Calculated properties

| crystal | symmetry | case | experiment | functional | remark | result |
|---|---|---|---|---|---|---|
| SmAgUO5 | Cc | - | - | DFT-r2SCAN | - | density 7.60 g/cm³; energy above competing phases 53 meV/atom |
| monoclinic Ba₃ScInN₄ | P2₁/m | - | - | r²SCAN+rVV10 | - | energy of formation -1.0 eV per atom |
| orthorhombic AgScMoO₅ | Cmce | - | - | r²SCAN+rVV10 | - | net moment 0.0 μB per atom |
| monoclinic Au₂ScRuO₆ | Pc | - | - | DFT-r2SCAN | - | energy of formation -1.4 eV per atom |
| orthorhombic LaMoN₃ | Pna2₁ | - | - | r²SCAN, harmonic | - | lowest optical phonon at Γ (negative if imaginary) by r2SCAN 81 cm⁻¹; highest phonon at Γ without the LO shift by r2SCAN 937 cm⁻¹; lowest phonon among the waves that double the cell (negative if imaginary) by r2SCAN 68 cm⁻¹; most imaginary phonon (negative, or 0 if there is none) by r2SCAN 0 cm⁻¹; top of the phonon spectrum by r2SCAN 937 cm⁻¹; mean phonon frequency by r2SCAN 357 cm⁻¹ |
| monoclinic Ag₅S₃ | P2₁ | - | - | r²SCAN+rVV10 | - | volume 20 Å³ per atom |
| Cd2Ga3P3Se2 | Imm2 | - | - | r²SCAN+rVV10 | - | density 4.96 g/cm³; energy above competing phases 51 meV/atom; cohesive energy 3.33 eV/atom |
| monoclinic InSe (indium(II) selenide) | C2/m | - | InSe (phase not stated): density 5.55 g/cm³ | r²SCAN+rVV10 | - | density 5.52 g/cm³; energy above competing phases 27 meV/atom; cohesive energy 3.30 eV/atom |
| cubic Nb₃Ni | Pm-3n | (210) surface, no spin | - | DFT-r2SCAN | - | work function 4.0 eV |
| monoclinic NdScTe₃ | C2/m | no spin | - | r²SCAN+rVV10 | - | density 6.13 g/cm³ |
| triclinic CaLa₃Mn₂TiNbO₁₂ | P1 | - | - | r²SCAN+U | - | density 5.81 g/cm³; energy above competing phases 8 meV/atom |
| hexagonal Mg₂NiP₂ | P6₃/mmc | - | - | r²SCAN+rVV10 | - | energy of formation -0.6 eV per atom |
| tetragonal ZnGa₂S₄ (zinc gallium sulfide) | P-42m | (101) surface | - | DFT-PBEsol | - | surface energy 0.6 J/m² |
| orthorhombic Re₄OsC | Pmm2 | - | - | DFT-r2SCAN | - | volume 13 Å³ per atom |
| trigonal KNaTi₂Te₄ | P-3m1 | - | - | DFT-r2SCAN | the magnetic order is undecided | net moment 0.2 μB per atom |
| orthoferrite YbFO | Pnma | - | - | DFT-r2SCAN | - | energy of formation -2.6 eV per atom |
| Sr2Co2N3 | P-4m2 | - | - | DFT-r2SCAN | - | density 5.20 g/cm³; cohesive energy 4.38 eV/atom; states at Fermi level 0.242 per eV per atom |
| MnTiIrO6 | P-31m | - | - | r²SCAN+U | - | energy of formation -2.0 eV per atom |
| orthorhombic Ca₃RuO₅ | P2₁2₁2₁ | - | - | DFT-r2SCAN | - | density 4.09 g/cm³; energy above competing phases 110 meV/atom; cohesive energy 5.45 eV/atom |
| BeScON | Pca21 | - | - | derived from r²SCAN and from AFQMC on cohesion (with the RPA's size correction) | - | cohesive energy per volume by AFQMC 0.659 eV/Å³ |
| rhombohedral Ni₃Fe₆TeO₁₅ | R32 | - | - | r²SCAN+U | - | net moment 0.0 μB per atom |
| monoclinic LaYMgO₄ | P2₁/m | - | - | r²SCAN+rVV10 | - | net moment 0.0 μB per atom |
| trigonal Ni₂InSb₃ | P3 | - | - | r²SCAN+rVV10 | - | net moment 0.0 μB per atom |
| PbFCl-type strontium fluoride iodide | - | (001) surface | - | r²SCAN+rVV10 | - | surface energy 0.1 J/m² |